compound; case; functional; remark; result
am-SiO2 with a surface OH concentration of 4.1 per nm²; "N atom (in C6H20AlN3; bonded to H, 2 C and Al) of reacted Al(NMe2)3 (turned into C6H20AlN3 (with H2 from the slab, on O)), surface coverage 0.69 nm⁻²"; r2SCAN+rVV10; "one small patch, and a learned potential made the glass; the surface is metastable, as it has a lower form; other products may be lower"; "r(N-H) 1.02 angstrom; r(N-C) 1.49 angstrom; r(N-Al) 1.99 angstrom; vertical distance above the highest heavy atom of the adsorbate-free surface -0.5 angstrom"
amorphous Si3N4 (NH2: 4.3 nm⁻², NH: 4.3 nm⁻²); "surface N atom (bonded to 2 H and Si, and to Hf of the adsorbate; 0.1 Å above the adsorbate-free surface's top heavy atom) beside intact adsorbed HfBr4, surface coverage 0.86 nm⁻²"; r2SCAN+rVV10; "one small patch, and a learned potential made the glass; the surface is metastable, as it has a lower form; at best metastable, as a reacted form is lower"; "r(N-H) 1.02 angstrom; r(N-Si) 1.77 angstrom; nitrogen–hafnium bond distance to the adsorbate 2.35 angstrom"
1 ML H(fcc)/Ru(0001); "N atom (in C11H24HfN3, which has no bond to the surface; bonded to H, 2 C and Hf) of reacted HfCp(NMe2)3 (turned into C11H24HfN3 (with H from the slab, with no bond to the surface)), surface coverage 0.99 nm⁻²"; r2SCAN+rVV10; other products may be lower; "r(N-H) 1.04 angstrom; r(N-C) 1.49 angstrom; r(N-Hf) 2.31 angstrom; vertical distance above the highest heavy atom of the adsorbate-free surface 3.4 angstrom"
amorphous Al2O3 bearing 7.2 fluorine atoms per square nanometer; N atom (bonded to 3 H, and to Al of the surface) of intact adsorbed NH3, surface coverage 0.90 nm⁻²; r2SCAN+rVV10; "one small patch, and a learned potential made the glass; the surface is metastable, as it has a lower form; a bond of the surface opens"; "r(N-H) 1.02 angstrom; d(N–Al_surf) 2.00 angstrom; vertical distance above the highest heavy atom of the adsorbate-free surface 0.3 angstrom"